[r2SCAN + SOC] Bi2Cu2O2TeSe (space group P4mm) (remark: The undoped crystal's own electrons and holes change the coefficient by 10 μV/K or more up to 10²⁰ per cm³ at 300 K, up to 10²⁰ at 600 K and up to 10²¹ at 900 K, and the second set's often at heavier doping and lower temperature too. Those values, of which some even have their sign reversed, hang on the gap, and on giving electrons and holes the same relaxation time. r2SCAN usually makes a gap too narrow. HSE06 gives these bands a gap of 0.25 eV): a-axis electrical conductivity per relaxation time σ/τ of the undoped material at 300 K = 3.9 ×10¹⁸ per Ω m s, a-axis electrical conductivity per relaxation time σ/τ of the undoped material at 600 K = 11 ×10¹⁸ per Ω m s, a-axis electrical conductivity per relaxation time σ/τ of the undoped material at 900 K = 19 ×10¹⁸ per Ω m s, undoped electrical conductivity over relaxation time along the c axis at 300 K = 0.23 ×10¹⁸ per Ω m s, undoped electrical conductivity over relaxation time along the c axis at 600 K = 0.82 ×10¹⁸ per Ω m s, undoped electrical conductivity over relaxation time along the c axis at 900 K = 2.9 ×10¹⁸ per Ω m s
[DFT (r2SCAN)] SrLaGa3O7 (space group Cmm2): one-dimensional rms displacement of Sr atoms at 298 K = 0.094 Å, one-dimensional rms displacement of La atoms at 298 K = 0.083 Å, one-dimensional rms displacement of Ga atoms at 298 K = 0.075 Å, one-dimensional rms displacement of O atoms at 298 K = 0.102 Å
[DFT (r2SCAN)] rutile GeO2 (space group P4_2/mnm): average on-site harmonic force constant for germanium = 440 N/m, average on-site harmonic force constant for oxygen = 307 N/m
[DFT (r2SCAN)] Li2Ag2TiS4 (space group I-42m): vibrational contribution to the free energy at 50 K = 39 meV/atom, vibrational contribution to the free energy at 100 K = 35 meV/atom, vibrational contribution to the free energy at 200 K = 17 meV/atom, vibrational contribution to the free energy at 298 K = -10 meV/atom, vibrational contribution to the free energy at 600 K = -136 meV/atom, vibrational contribution to the free energy at 1000 K = -361 meV/atom
[HSE06 + SOC] La2ZnO4 (space group Pnma), p-type carriers: thermoelectric power at 300 K and a carrier density of 1e+18 cm⁻³ = 680 μV K⁻¹, thermoelectric power at 300 K and a carrier density of 1e+19 cm⁻³ = 482 μV K⁻¹, thermoelectric power at 300 K and a carrier density of 1e+20 cm⁻³ = 288 μV K⁻¹, thermoelectric power at 300 K and a carrier density of 1e+21 cm⁻³ = 120 μV K⁻¹
[PBEsol on HSE06 bands + SOC] GaAl3Sb4 (space group P-43m), electrons: highest phonon energy ħω_max = 41 meV
[r2SCAN+rVV10] rhombohedral CsGeBr3 (space group R3m): average on-site harmonic force constant for cesium = 13 N/m, average on-site harmonic force constant for germanium = 90 N/m, average on-site harmonic force constant for bromine = 42 N/m
[r2SCAN+U and HSE06] SrCaCrF7 (space group Pnma): wavenumber of the most intense infrared band = 491 1/cm, integrated intensity of the strongest infrared absorption band = 546 km/mol, total infrared intensity = 2794 km/mol, largest ωLO among the polar modes = 636 1/cm